The initial uptake of HfCl4 after the inhibitor 3-hexyne (100 Pa; a full layer wherever it stays) on clean Cu(111) vs. amorphous HfO2 with 6.7 OH/nm² (P_prec = 10 Pa) was studied in transition-state theory on rev-vdW-DF2//r2SCAN+rVV10 (no better than guessing on published processes) (remark: this method missed its lab check on sticking probabilities; first steps on ideal surfaces, not a film's selectivity; one patch of a glass that a learned potential made; the limits are for a further step that takes 1 s or no time; this approach missed its lab check on selectivity; uptake on Cu(111) is rough; uptake on HfO2 may be too high), where its lower limit of log10 of the uptake rate on Cu(111) over that on HfO2 (150 °C) equals -8.8, its lower limit of log10 of the uptake rate on Cu(111) over that on HfO2 (250 °C) equals -13.7, its lower limit of log10 of the uptake rate on Cu(111) over that on HfO2 (350 °C) equals -11.1, its upper limit of log10 of the uptake rate on Cu(111) over that on HfO2 (150 °C) equals 0.0, its upper limit of log10 of the uptake rate on Cu(111) over that on HfO2 (250 °C) equals -2.5 and its upper limit of log10 of the uptake rate on Cu(111) over that on HfO2 (350 °C) equals -0.1.